First-principles data

1. gaseous Ta(NEtMe)3, name: tris(ethylmethylamido)tantalum: ωB97X-D3(BJ) Ta partial atomic charge (Hirshfeld) 0.29 e, least positive Hirshfeld charge on one ethylmethylamido ligand -0.11 e, most positive Hirshfeld charge on one ethylmethylamido ligand -0.09 e
2. gaseous TaCl4Br, name: bromotetrachlorotantalum: ωB97X-D3(BJ) Ta partial atomic charge (Hirshfeld) 0.58 e, least positive Hirshfeld partial charge among the chlorine atoms -0.16 e, highest Hirshfeld charge on any Cl atom -0.10 e, Br partial atomic charge (Hirshfeld) -0.07 e
3. gaseous TaBr5, name: tantalum pentabromide: ωB97X-D3(BJ) Ta partial atomic charge (Hirshfeld) 0.48 e, least positive Hirshfeld partial charge among the bromine atoms -0.14 e, highest Hirshfeld charge on any Br atom -0.07 e
4. gaseous Ta(OEt)2, name: diethoxotantalum: ωB97X-D3(BJ) (remark: a ground state's spin is unsure) Ta partial atomic charge (Hirshfeld) 0.28 e, Hirshfeld charge on each ethoxo ligand -0.14 e, unpaired spin population on tantalum from Hirshfeld analysis 1.00, Hirshfeld spin population on each ethoxo ligand 0
5. gaseous TaOCl2⁻, singlet, anion of: dichlorooxotantalum: ωB97X-D3(BJ) Ta partial atomic charge (Hirshfeld) 0.10 e, O partial atomic charge (Hirshfeld) -0.47 e, Hirshfeld charge per Cl atom -0.31 e
6. gaseous TaCl2(OMe)⁻, doublet, anion of: dichloro(methoxo)tantalum: ωB97X-D3(BJ) Ta partial atomic charge (Hirshfeld) -0.03 e, Hirshfeld charge per Cl atom -0.36 e, Hirshfeld charge on the methoxy ligand -0.26 e, unpaired spin population on tantalum from Hirshfeld analysis 0.89, Hirshfeld spin population ρ_spin of each Cl 0.06, Hirshfeld spin population on the methoxy ligand 0.00
7. gaseous TaO2I⁻, doublet, anion of: iododioxotantalum: ωB97X-D3(BJ) Ta partial atomic charge (Hirshfeld) 0.37 e, Hirshfeld charge per O atom -0.52 e, I partial atomic charge (Hirshfeld) -0.32 e, unpaired spin population on tantalum from Hirshfeld analysis 0.97, Hirshfeld spin population ρ_spin of each O 0.00, unpaired spin population on iodine from Hirshfeld analysis 0.03
8. gaseous TaCl2Br2⁺, singlet, cation of: dibromodichlorotantalum: ωB97X-D3(BJ) Ta partial atomic charge (Hirshfeld) 0.67 e, Hirshfeld charge per Cl atom 0.05 e, Hirshfeld charge per Br atom 0.12 e
9. gaseous TaCl4(OAc), name: (acetato)tetrachlorotantalum: ωB97X-D3(BJ) Ta partial atomic charge (Hirshfeld) 0.65 e, least positive Hirshfeld partial charge among the chlorine atoms -0.17 e, highest Hirshfeld charge on any Cl atom -0.11 e, Hirshfeld charge on the acetato ligand -0.10 e
10. gaseous Ta(NEt2)2, name: bis(diethylamido)tantalum: ωB97X-D3(BJ) Ta partial atomic charge (Hirshfeld) 0.16 e, Hirshfeld charge on each diethylamido ligand -0.08 e, unpaired spin population on tantalum from Hirshfeld analysis 0.96, Hirshfeld spin population on each diethylamido ligand 0.02
11. gaseous TaI2⁻, triplet, anion of: tantalum diiodide: ωB97X-D3(BJ) (remark: a ground state's spin is unsure) Ta partial atomic charge (Hirshfeld) -0.29 e, Hirshfeld charge per I atom -0.36 e, unpaired spin population on tantalum from Hirshfeld analysis 1.90, Hirshfeld spin population ρ_spin of each I 0.05
12. gaseous TaF4(OSiMe3)⁻, doublet, anion of: tetrafluoro(trimethylsiloxo)tantalum: ωB97X-D3(BJ) Ta partial atomic charge (Hirshfeld) 0.64 e, least positive Hirshfeld partial charge among the fluorine atoms -0.32 e, highest Hirshfeld charge on any F atom -0.30 e, Hirshfeld charge on the trimethylsiloxo ligand -0.42 e, unpaired spin population on tantalum from Hirshfeld analysis 0.83, lowest Hirshfeld atomic spin density among the F atoms 0.01
13. gaseous TaF5(thf)⁺, doublet, in loosely held pieces, cation of: pentafluoro(tetrahydrofuran)tantalum: ωB97X-D3(BJ) Ta partial atomic charge (Hirshfeld) 1.06 e, least positive Hirshfeld partial charge among the fluorine atoms -0.25 e, highest Hirshfeld charge on any F atom -0.17 e, unpaired spin population on tantalum from Hirshfeld analysis 0.00, Hirshfeld spin population ρ_spin of each F 0.00
14. gaseous TaCl4(OPh), name: tetrachloro(phenoxo)tantalum: ωB97X-D3(BJ) Ta partial atomic charge (Hirshfeld) 0.65 e, least positive Hirshfeld partial charge among the chlorine atoms -0.20 e, highest Hirshfeld charge on any Cl atom -0.12 e, Hirshfeld charge on the phenoxo ligand -0.08 e
15. gaseous TaF4(SMe)⁺, doublet, cation of: tetrafluoro(methanethiolato)tantalum: ωB97X-D3(BJ) Ta partial atomic charge (Hirshfeld) 1.11 e, Hirshfeld charge per F atom -0.14 e, Hirshfeld charge on the methanethiolato ligand 0.44 e, unpaired spin population on tantalum from Hirshfeld analysis 0.03, Hirshfeld spin population ρ_spin of each F 0.01, Hirshfeld spin population on the methanethiolato ligand 0.95
16. gaseous Ta(NtBu)(NH2)3⁻, doublet, anion of: triamido(tert-butylimido)tantalum: ωB97X-D3(BJ) (remark: the ion is at best metastable) Ta partial atomic charge (Hirshfeld) 0.45 e, net Hirshfeld charge on the t-butylimido ligand -0.58 e, minimum Hirshfeld fragment charge q(NH₂) of one amido ligand -0.31 e, maximum Hirshfeld charge among the amido ligands -0.25 e, unpaired spin population on tantalum from Hirshfeld analysis 0.79, Hirshfeld spin on the t-butylimido ligand 0.03